Computed values

compound & space group & system & theory & remark & result & expt. \\
\hline
CsCdClI2 & Pmmm & - & PBE & - & polycrystalline shear modulus in the Voigt-Reuss-Hill approximation 8.43 GPa; Young's modulus E in the Hill approximation 21.95 GPa; VRH Poisson's ratio 0.302; polycrystalline P-wave velocity 2.563 km s⁻¹; transverse sound velocity v_t of the polycrystalline aggregate 1.366 km s⁻¹ & - \\
monoclinic Ga6Al2NP7 & No. 6 & +0.8% biaxial strain in the (100) plane & MACE-MPA-0+D3(BJ) (machine-learned potential) & - & cell volume per atom 19.1 Å3/atom & - \\
tetragonal Y2AgO4 & No. 139 & at 8 GPa & PET-OMAD-S (machine-learned potential) & - & cell volume per atom 12.4 Å3/atom & - \\
spinel CdIn2O4 & Fd-3m & - & PBEsol & - & electron band mass 0.16 m₀ & - \\
zinc-blende ZnS & F-43m & +1% biaxial strain in the (111) plane, other dimensions held & revPBE & - & calculated direct band gap 2.232 eV & unstrained ZnS (β, F-43m): band gap 3.54 eV (300 K) \\
hexagonal SnCdTe2 & No. 187 & - & rev-vdW-DF2 & - & electronic DOS in a window of about ±0.2 eV centered on the Fermi energy 0.218 states/eV per atom & - \\
rock-salt GeS & Fm-3m & - & PBEsol & doubtful: it includes the strain energy of another functional's geometry & energy relative to the Pnma phase 21.43 meV per atom & - \\
monoclinic Sn2Ge3Si7 & No. 8 & +1.5% uniaxial strain along [001] & r²SCAN & - & largest Si–ligand distance in the first coordination shell 2.538 Å; mean lateral strain ε_lat -0.241 % & - \\
orthorhombic MgMoO4 & No. 63 & - & PBEsol & doubtful & electron band mass 3.11 m₀ & - \\
Mg4HfTiO8 & C2/m & - & HSE06+D3(BJ) & - & calculated direct band gap 4.701 eV & - \\
wurtzite GaN & - & -1% uniaxial strain along [0001] & PBEsol & - & static relative permittivity 10.3 & unstrained GaN (wurtzite, P63mc): static permittivity 8.9 (298 K) \\
trigonal VSn2S6 & No. 164 & - & rev-vdW-DF2 & - & length of lattice vector a 3.567 Å; unit-cell edge length c 17.27 Å; crystal density 4.197 g cm⁻³; nearest-neighbor distance averaged over all atoms 2.519 Å; minimum first-shell coordination distance d_min of Sn 2.562 Å; largest Sn–ligand distance in the first coordination shell 2.562 Å & - \\
cubic CsAgMoS4 & No. 216 & - & r²SCAN & - & cell volume per atom 43.9 Å3/atom & - \\
monoclinic TaMo2CN2 & No. 8 & +0.8% biaxial strain in the (100) plane & PET-OMat-S (machine-learned potential) & - & cell volume per atom 10.7 Å3/atom & - \\
monoclinic WMoS2Se2 & No. 6 & -4.5% biaxial strain in the (001) plane, other dimensions held & GFN1-xTB (tight binding) & without LO-TO splitting & ω_max(Γ) 419 cm-1 & - \\
hexagonal Ru6AgNi & No. 187 & - & LDA & - & electronic DOS in a window of about ±0.2 eV centered on the Fermi energy 1.529 states/eV per atom & - \\